First-principles data

Crystal; Space group; Case; Method; Remark; Result
gaseous SnFBr⁺; -; doublet, cation of: bromofluorotin; ωB97X-D3(BJ); -; "Sn partial atomic charge (Hirshfeld) 1.01 e; F partial atomic charge (Hirshfeld) -0.19 e; Br partial atomic charge (Hirshfeld) 0.17 e; Hirshfeld spin population ρ_spin(Sn) 0.50; Hirshfeld spin population ρ_spin(F) 0.12; Hirshfeld spin population ρ_spin(Br) 0.38"
H3O⁺-promoted hydrolysis of the Si–N bond of the Si3N4 model cluster Si(NH2)2F-NH2 in water; -; associative pathway, 3 additional explicit waters, etchant concentration 1 mol/L; r2SCAN-D4/SMD//B3LYP-D4; "this method missed its lab check; ωB97M-V's Si-N barriers are far below those from measured etch rates"; "maximum Gibbs energy rise from the reactants or any on- or off-path minimum to a later transition state at 25 °C 42.4 kJ/mol; common logarithm of the transition-state theory (TST) rate per bond per second in 1 molar etchant at 25 °C 5.4"
H elimination from adsorbed cyclo[CH2CH2CH2CH2CHCH] to adsorbed cyclo[CH2CH2CH2CHCHCH] plus adsorbed H on the Al-terminated RuAl(100) surface; -; -; harmonic transition-state theory on optB88-vdW//rev-vdW-DF2; the same calculation in rev-vdW-DF2 missed its lab check on barriers; "base-10 logarithm of the forward reaction rate constant in s⁻¹ at 200 °C 6.1; base-10 logarithm of the forward reaction rate constant in s⁻¹ at 300 °C 7.3; base-10 logarithm of the forward reaction rate constant in s⁻¹ at 400 °C 8.2; lg(k_rev/s⁻¹) at 300 °C, site-normalised, unit coverages 5.2; log10 of the reaction probability per gas-surface collision at 300 °C -1.9"
α-Al₂O₃; -; Al-site Bi; DD-RSH-CAM; a charge may not be stable; full width at half maximum of the emission band at 300 K for electron capture at charge +1 0.85 eV
Ta3N5; Cmcm; cobalt in an interstitial position (Co_{i}); r2SCAN; a lower state may be missing; "unpaired-spin count for q = +4 1; unpaired-spin count for q = +3 0.0; unpaired-spin count for q = +1 2; unpaired-spin count for q = 0 1; μ_Co in the PAW sphere at defect charge state q = +4 0.40 μ_B; μ_Co in the PAW sphere at defect charge state q = +1 1.81 μ_B"
ZnO (wurtzite), Mg content 16.7% of cation sites; -; (0001)-oriented film at -1% biaxial strain, single Zn40Mg8O48 special quasirandom structure; PBEsol; not checked against measurements; "a lattice parameter 3.204 Å; unit-cell parameter c 5.251 Å"
unsupported (111) nanosheet comprising 5 cationic layers of orthorhombic Pca21-ZrO2; -; polarization along c, NH3 adsorbed on both sides, 1 per side per 46 Å² surface cell; one-shot HSE06 on r2SCAN+rVV10 orbitals and geometries; not checked against measurements; energy of the uncleaved crystal above the bulk monoclinic phase (space group P21/c) 62.4 meV per cation
sinoite (Si2N2O); -; missing oxygen atom complexed with carbon on the nitrogen site (v_{O}–C_{N}), charge +2, spin 1/2, about C1 symmetry, nucleus: O with 2 Si at 1.61 to 1.63 Å, 2.77 Å from the atom with the most spin; r2SCAN on HSE06 geometries; in a test radical the isotropic part was over 25% off the all-electron value; "isotropic ¹⁷O HFCC -20.4 MHz; ¹⁷O dipolar hyperfine coupling T (A∥ = a_iso + 2T) -3.74 MHz"
*SiF2CH3 → *CH3 + *SiF2 on the Si-terminated (111) facet of NiSi2; -; -; optB88-vdW//rev-vdW-DF2; the same calculation in rev-vdW-DF2 missed its lab check; transition-state energy relative to the adsorbed reactant 1.64 eV
gas-phase reaction SeH(iPr) → Se + C3H8; -; -; CCSD(T)//PBE0-D3(BJ); not checked against measurements; enthalpy of reaction at 298 K 159.2 kJ/mol
hydrogen transfer from adsorbed CH3NH2 to the Si-terminated TiSi(210) surface (b < c < a setting) to form adsorbed CH3NH; -; -; optB88-vdW//rev-vdW-DF2; the same calculation in rev-vdW-DF2 missed its lab check; "transition-state energy relative to the adsorbed reactant 1.22 eV; energy of the activated complex relative to the reactant in the gas phase -0.19 eV"
monoclinic HfO2; -; tungsten on the hafnium site (W_{Hf}), charge -2, spin 1, about C1 symmetry, nucleus: O with 2 Hf at 2.01 to 2.04 Å and 1 W at 2.05 Å, 2.05 Å from the atom with the most spin; r2SCAN on HSE06 geometries; "this charge is never the stable one; in a test radical the isotropic part was over 25% off the all-electron value"; "isotropic ¹⁷O HFCC -7.07 MHz; ¹⁷O dipolar hyperfine coupling T (A∥ = a_iso + 2T) 3.43 MHz"
gaseous BH3(OH2); -; name: aquatrihydridoboron; ωB97X-D3(BJ); -; "distance between the central B atom and a coordinating H atom 1.211 Å; boron–oxygen distance 1.721 Å; angle H-B-H 116 degrees; minimum H-B-O angle 101 degrees; largest hydrogen–boron–oxygen bond angle 103 degrees"
NH2/NH-terminated a-Si3N4 (4.3 NH2 nm⁻², 4.3 NH nm⁻²); -; etch step (*N)3Si(NH2) + HF(g) + HF(g) → (*N)3SiF + HF(g) + NH3(g) (HF replacing NH2, with a second HF as the proton's relay), Si site, reactant r(Si-N) = 1.72, 1.75, 1.77, 1.77 Å, rupture of the 1.72 Å bond, A_cell = 1.16 nm²; r2SCAN+rVV10; "one patch of a glass that a learned potential made; one site of one small amorphous model; the surface is metastable, as it has a lower form"; "vacuum-aligned HOMO level of the starting slab -4.52 eV; position of the slab's lowest empty level prior to reaction, with the vacuum level set to zero -0.78 eV"
Si(100)-(2×1), with one OH and one H on each dimer, and every OH on the same side of the row; -; "C atom (in C4F5; bonded to 2 C and F) of reacted hexafluorobutadiene (split into C4F5 (on Si) and F (on Si)), coverage 0.85 per nm²"; r2SCAN on r2SCAN+rVV10 geometries; other products may be lower; "atoms-in-molecules (AIM) charge on C in the ground state 0.79 e; atoms-in-molecules (AIM) charge on C with the core vacancy present and its charge counted -0.54 e; adsorbate Bader electron gain in the core-hole state (overstates charge transfer) 0.18"
SiH4/RuO2(110) adsorption system with a bare substrate; -; molecular adsorbate, areal density 0.85 nm⁻²; r2SCAN+rVV10; "the slab's magnetism is unchecked; the slab's magnetism is probably much exaggerated; at best metastable, as a reacted form is lower in r2SCAN+rVV10"; "E_def,surf 0.44 eV; adsorbate strain energy (distortion/interaction analysis) 1.74 eV; adsorbate-surface interaction energy relative to the deformed fragments -3.20 eV; E_c^nl contribution to E_ads -0.30 eV; ΔE_ZPE on adsorption 0.12 eV; highest harmonic vibrational frequency of the adsorbate 2281 cm-1"
the aqueous half-reaction [Ru(OH)2(H2O)4]⁺ + e⁻ ⇌ [Ru(OH)2(H2O)4]; -; -; r2SCAN-D4/SMD//B3LYP-D4 with 12 explicit outer waters; the method's mean absolute error on like measurements is 0.30 V; standard redox potential (vs. SHE) -1.04 V
wurtzite-type AlN doped with titanium on 4.17% of the cation sites and carbon on 4.17% of the anion sites; -; zero stress, single Al46Ti2C2N46 SQS, monodomain state; LDA; not checked against measurements; "e33 1.71 C m⁻²; e31 -0.65 C m⁻²; e15 -0.32 C m⁻²; effective e31 of a clamped film -1.22 C m⁻²"
Se vacancy near the interface of h-BN on monolayer WSe2; -; 1.6 Å into monolayer WSe2 from interface 2, site bonded to 3 W; r2SCAN+rVV10; "one site in one model; shallow levels aren't counted"; "most stable charge state for E_F at the valence band maximum of monolayer WSe2 0.00 e; q_stable (E_F = E_CBM of monolayer WSe2) -1 e"
InGaZnO4 (amorphous, bare surface); -; Cl atom (bonded to 2 Zn of the surface) of reacted HCl (split into Cl (on Zn) and H (on O)), θ = 0.86 nm⁻²; r2SCAN on r2SCAN+rVV10 geometries; "one small patch, and a learned potential made the glass; other products may be lower"; "atoms-in-molecules (AIM) charge on Cl in the ground state -0.62 e; atoms-in-molecules (AIM) charge on Cl with the core vacancy present and its charge counted 0.07 e; adsorbate Bader electron gain in the core-hole state (overstates charge transfer) 0.31"
CO2(a) → CO(a) + O(a) on the Ru(0001) facet; -; -; RPBE//rev-vdW-DF2; not checked against measurements; reaction energy with each species adsorbed separately -1.50 eV
N2O on Co(0001); -; -; optB88-vdW//rev-vdW-DF2; "the same calculation in rev-vdW-DF2 missed its lab check; some starts fell apart, so it may be short-lived"; "adsorption energy E_ads (negative = bound) -0.82 eV; reaction energy to form it from the gases NH3, H2O and H2 3.48 eV"
(2,4-dimethylpentadienyl)(ethylcyclopentadienyl)ruthenium adsorbed on TiN(111), with a full layer of O in the places of the next N, and H on one O in three; -; molecular adsorbate, areal density 1.08 nm⁻²; r2SCAN+rVV10; an idealized termination; "E_def,surf 0.03 eV; adsorbate strain energy (distortion/interaction analysis) 0.05 eV; adsorbate-surface interaction energy relative to the deformed fragments -1.29 eV; E_c^nl contribution to E_ads -0.78 eV"
polar orthorhombic (Pca21) HfO2 with Mn on 3.12% of the cation sites and compensating vacancies on 1.56% of the O sites; -; stress-free, one quasi-random Hf31MnO63 cell; HSE06; not checked against measurements; tr(ε_∞)/3 4.39